Calculated properties

## interstitial Pt in amorphous Al2O3, +4 charge state, Fermi level at the middle of the gap, averaged over supercells using the most stable site in each
DFT-r2SCAN results
remark: not checked against measurements; a learned potential made the glass; charge or spin leaves the guest in some cells; an electronic state is unsure
heat of solution relative to bulk Pt: 9.33 eV
solution energy relative to an isolated Pt atom: 3.67 eV

## hexagonal La2O3 in P-3m1, F on O's site next to Si on La's site, charge +2, on the O site with 6 La at 2.73 Å, atom: O with 1 Si at 1.65 Å and 3 La at 2.65 to 2.85 Å, 1.7 Å from the defect
DFT-r2SCAN results
ground-state Bader charge of O: -1.56 e
change in O Bader charge relative to the perfect crystal: -0.20 e

## α-cristobalite SiO2(101) with 4.9 single silanols per nm², C atom (in a molecule with no bond to the surface; bonded to 2 H and 2 C) of intact adsorbed Si(nPr)(OMe)3, coverage 0.61 per nm²
HSE06 ΔSCF on r2SCAN+rVV10 geometries results
remark: not checked against measurements
core-level C 1s binding-energy shift (relative to C bonded to 2 H and 2 C in gaseous Si(nPr)(OMe)3): 0.64 eV

## monoclinic HfO2 in P21/c, Y on Hf's site next to interstitial Li, in its lowest form at each charge
DD-r2SCAN results
remark: not checked against measurements
minimum principal component of the elastic dipole tensor for q = 0 (positive = expansive): 7.3 eV
P2 (q = 0), elastic dipole tensor eigenvalue with P1 ≤ P2 ≤ P3 (positive for expansion): 10.5 eV
largest principal value of the elastic dipole tensor in charge state 0 (positive for lattice expansion): 19.4 eV

## bare AlN(10-10) surface, surface Al atom (bonded to 3 N, and to N of the adsorbate; 0.1 Å above the adsorbate-free surface's top heavy atom; one of 2 alike) beside intact adsorbed Hf(NEtMe)4, θ = 0.59 nm⁻²
r2SCAN+rVV10 results
remark: partly dissociated, with a bond stretched by over 18%; at best metastable, as a reacted form is lower
shortest Al–N bond length: 1.80 Å
longest Al-N bond distance: 1.90 Å
surface–adsorbate Al–N bond length: 1.97 Å

## otherwise hydrogen-terminated Ge(110) surface, band of the Ge-H stretch of GeH bonded to three Ge (one mode per cell) beside the reacting site before the step SiH2Cl2(g) → SiHCl2* + H* (at two bonded surface atoms (bare Ge and bare Ge)), computational cell 1.4 nm² in area
DFT-PBEsol results
d_avg of the bonds involved in the stretching mode: 1.558 Å

## NiAl in Pm-3m, cubic, vacancy-mediated migration of Ru, begun from Ru on an Al site and an Al vacancy, lowest pair configuration with Ru relocated to an Ni site
DFT-r2SCAN results
Q_Bader(Ru), lowest-energy state: -2.42 e
Ru magnetic moment in the lowest-energy configuration: 0 μB
defect relaxation volume in the ground state: -5.3 Å3
nearest ruthenium-aluminum separation in the lowest-energy state: 2.47 Å
nearest ruthenium-nickel separation in the lowest-energy state: 2.55 Å

## Ir in Fm-3m, cubic, step edge parallel to [1-10] between (110) terraces, vicinal model: unreconstructed (3 3 -1), single-height steps, terrace width = 5.8 Å
DFT-PBEsol results
remark: the same calculation in r2SCAN+rVV10 missed its lab check; not converged with the slab's thickness or the k-mesh; the unreconstructed terrace may be unstable against steps
ledge formation energy per edge repeat unit: -97 meV
step energy per unit length: -35.7 meV/Å

## β-SiC, complex formed by H in an interstitial position and a vacant Si site, lowest formation energy configuration for each q
DFT-r2SCAN results
remark: the spin is unsure; not checked against measurements
minimum principal component of the elastic dipole tensor for q = 0 (positive = expansive): 3.7 eV
P2 (q = 0), elastic dipole tensor eigenvalue with P1 ≤ P2 ≤ P3 (positive for expansion): 5.7 eV
largest principal value of the elastic dipole tensor in charge state 0 (positive for lattice expansion): 6.7 eV

## amorphous multicomponent oxide with In, Ga and Zn cations in a mole ratio of 3:2:1, Ga atom (bonded to 5 O at 1.81 to 2.09 Å), pristine, quenched model 4
DFT-r2SCAN results
remark: such values missed their lab check; a learned potential made the glass
nuclear quadrupole coupling constant C_Q of ⁷¹Ga: -25.8 MHz
EFG asymmetry parameter η: 0.24

## alpha-Al2O3 in R-3c, rhombohedral, complex formed by Al-site Ge and O-site Cl, charge -1, spin 1/2, about C1 symmetry, nucleus: Al with 5 O at 1.80 to 1.99 Å and 1 Cl at 2.12 Å, 4.4 Å from the atom with the most spin
DFT-HSE06 results
remark: the isotropic part lacks core polarization
smallest-magnitude principal component of A(²⁷Al): 14.2 MHz
principal ²⁷Al hyperfine coupling of second-largest magnitude: 14.4 MHz
principal ²⁷Al hyperfine coupling of largest magnitude: 17.7 MHz

## Ga-Zn-O in the amorphous phase (Ga:Zn at. ratio 1:1), O atom (bonded to 2 Ga and 1 Zn; to 1 Ga and 2 Zn without the defect; 2.34 Å from the defect) at an O vacancy (charge +2; the missing O was bonded to 2 Ga and 1 Zn; nearest metals Ga at 1.9 Å, Zn at 2.0 Å, Ga at 2.7 Å, Ga at 3.3 Å and Zn at 3.4 Å)
DFT-r2SCAN results
remark: such values missed their lab check; a learned potential made the glass
¹⁷O NMR quadrupolar coupling parameter C_Q: 4.84 MHz
EFG asymmetry parameter η: 0.87

## Ge DB backed by three Ge atoms near the Ge(001)/GeO2 interface, 1.5 Å into the Ge from interface 2, total charge 0, reaction: Ge• + NH3 → Ge-NH2 + H
LC-ωPBE + transition-state theory with a kT/h prefactor results
remark: one path at one site in one model; the bonds that change differ from those named; the released atom ends up bonded, not free; not checked against measurements
log₁₀ of the forward reaction rate (s⁻¹) including zero-point energy at 125 °C: 3.9
log₁₀ of the forward reaction rate (s⁻¹) including zero-point energy at 400 °C: 7.8

## one Se atom on free-standing h-BN monolayer with a V4 pore (one N plus three neighbours removed) whose 6 rim atoms each bond one H
r2SCAN+rVV10 results
remark: not checked against measurements; roughly relaxed, and needn't be a minimum or a saddle
energy of the atom held in the neck of the largest channel, relative to the free atom: 1.28 eV

## amorphous In-Ga-Zn oxide (In:Ga:Zn = 2:1:1), O atom (bonded to 3 In and 1 Zn at 2.04 to 2.26 Å), defect-free, quenched sample 8
DFT-r2SCAN results
remark: such values missed their lab check; a learned potential made the glass
¹⁷O NMR quadrupolar coupling parameter C_Q: -3.54 MHz
EFG asymmetry parameter η: 0.07

## S substituting for O near the interface of amorphous HfO2 on single-layer WS2, a-HfO2 side, 3.0 Å from interface 1, site with 3 Hf nearest neighbors
HISS results
remark: one site in one model; a metastable level in HSE06; includes a wider rearrangement of the stack; not converged with the cell's size; the same calculation in HSE06 missed its lab check
+4/+3 transition energy above the valence-band top of single-layer WS2: 1.95 eV
+3/+2 transition energy above the valence-band top of single-layer WS2: 0.17 eV